Simulation summary

AuAgIn in P3m1, Pb substituting for In (site 4 of 4), 1 in 16 | r2SCAN meta-GGA | lattice constant a: 3.216 Å | lattice constant c: 26.61 Å | mean distance from the doped site to its 12 nearest neighbours: 3.125 Å | change in volume per atom: 1.105 %
trigonal ZrTiSnS6 in P3m1, #156, H_i (q = 0) defect, 36-atom cell | BEEF-vdW (remark: doubtful: the moment doesn't fit the electron count, so bands are partly filled on this k-mesh) | calculated gap between filled and empty levels: 0.000 eV
β-cristobalite-type GeO2(110) in I-42d, #122, 9.0 Å film | DFT (PBEsol) | ionization energy: 8.14 eV
triclinic In6HgTe4(110) in P-1, #2, 8.1 Å film | DFT (PBEsol) | ionization energy: 4.59 eV
inverse spinel Fe3O4 | WC | density of states within about 0.4 eV of the Fermi level: 0.893 states/eV per atom | spin polarisation near the Fermi level: -26.64 % | largest spin moment on one atom: 3.544 μB; vs experimental value: ordered moment = 3.82 μB (for Fe, A site, polarized neutron diffraction)
monoclinic ZrTa3Ir4Si4 in Pm, #6, Vac_Ir (q = 0) defect (site 3 of 4), 24-atom cell | DFT (PBEsol) | density of states within about 0.4 eV of the Fermi level: 0.443 states/eV per atom
rhombohedral CdZn6Se3Te4 in R3m, #160, Te_Se (q = 0) defect (site 1 of 3), 42-atom cell | HSE06 hybrid DFT | mean outward shift of the defect site's first shell of neighbours: 0.130 Å | largest shift of a host atom: 0.133 Å
NaAgIn2Te4 in I-4, Zn substituting for Ag, 1 in 4 | HSE06 hybrid DFT | calculated widest gap near the Fermi level: 1.147 eV | calculated gap between filled and empty levels: 0.000 eV
monoclinic Cu2HgSnS2Te2 in C2, #5 | HSE06 hybrid DFT | density of states within about 0.4 eV of the Fermi level: 0.020 states/eV per atom
tetragonal Y2IrPt3Al4 in P-4m2, #115 | HSE12 | density of states within about 0.4 eV of the Fermi level: 0.420 states/eV per atom
tetragonal ZrInSn2(110) in P4/mmm, #123, 5.5 Å film | DFT (PBEsol) | surface energy: 0.77 J/m2
tetragonal W2RuAl5 in P4/mmm, #123, Pb_Al defect (next to 8 Al and 4 W), 1 in 20 | r2SCAN meta-GGA | density of states within about 0.4 eV of the Fermi level: 0.552 states/eV per atom